Calculated properties

formula & case & functional & remark & ZPE(TS) − ZPE(adsorbed reactant) [eV] & change in zero-point energy from the separated reactants to the transition state [eV] & ZPE correction to the reactant adsorption energy [eV] & zero-point vibrational energy (ZPVE) correction to the reaction energy, with reactants and products at infinite separation [eV] \\
\hline
amorphous SiO$_2$ surface bearing 4.1 OH per square nanometer & etch step (*O)Si(OH)3 + H2O(g) → *OH + Si(OH)4(g) (H2O breaking the last Si-O back bond, with a neighbouring group of the surface as the proton's relay; once the site has reacted with 2 H2O), at the Si atom initially coordinated to four O atoms at 1.61, 1.61, 1.63 and 1.65 Å, breaking the 1.63 Å bond, 1.45 nm² supercell & r2SCAN+rVV10 & one patch of a glass that a learned potential made; one site of one small amorphous model; the surface is metastable, as it has a lower form & -0.08 & 0.03 & 0.11 & -0.01 \\